{"formula": "pristine Mo(110)", "case": "surface Mo atom (bonded to 10 Mo, and to Cl and In of the adsorbate; 0.1 Å above the adsorbate-free surface's top heavy atom) beside reacted InCl3 (split into In (on Mo) and 3 × Cl (on Mo)), adsorption density 0.89 nm⁻²", "xc": "r2SCAN ΔSCF on r2SCAN+rVV10 geometries", "remark": "its lab check passed, but had no case like this; other products may be lower", "BE(Mo 3d5/2) relative to the Fermi edge with single-line experimental calibration [eV]": 227.78, "EB(Mo 3d5/2) − EB(substrate Mo 3d5/2) [eV]": -0.12, "initial-state term of ΔEB(Mo 3d5/2) relative to the substrate line [eV]": 0.01, "final-state relaxation term in BE(Mo 3d5/2) − BE(substrate Mo 3d5/2) [eV]": -0.13}